Calculated properties

We ran Boltzmann equation in PET-MAD, on a structure that the potential relaxed and DFT didn't on tetragonal GaAsO₄ (space group No. 109) (temperature: 300) and found that its proportion of lattice thermal conductivity due to interband phonon tunnelling at 300 K (Boltzmann transport, machine-learned interatomic potential) is 4.05 %, its four-phonon scattering rate normalized to the total rate for heat-carrying phonons at 300 K (BTE with MLP force constants) is 5.6 %, its MLIP-BTE mean free path Λ_50 at 50% thermal conductivity accumulation at 300 K is 35.8 nm, its lattice thermal conductivity κ_a at 300 K (Boltzmann transport, ML potential) is 12.10 W m⁻¹ K⁻¹, its κ_ph,b (300 K, MLIP + BTE) is 12.10 W m⁻¹ K⁻¹ and its lattice thermal conductivity along [001] at 300 K obtained by solving the BTE with MLIP force constants is 21.38 W m⁻¹ K⁻¹.
We ran DFT-r2SCAN on monoclinic Sr₂ZnWO₆ (space group No. 14) and found that its r2SCAN-BTE κ_l ∥ a at 300 K is 2.77 W m⁻¹ K⁻¹, its κ_L along b at 300 K (r2SCAN, phonon BTE) is 2.63 W m⁻¹ K⁻¹, its lattice contribution to the c-axis thermal conductivity at 300 K from Boltzmann transport theory at the r2SCAN level is 2.71 W m⁻¹ K⁻¹, its cutoff MFP giving half of the total lattice thermal conductivity at 300 K by the BTE with the r2SCAN meta-GGA is 8.8 nm, its isotopically pure average lattice thermal conductivity at 300 K (r2SCAN, BTE) is 2.64 W m⁻¹ K⁻¹ and its relative weight of four-phonon processes in the scattering of heat-conducting phonons at 300 K (r2SCAN Boltzmann transport) is 11.4 %.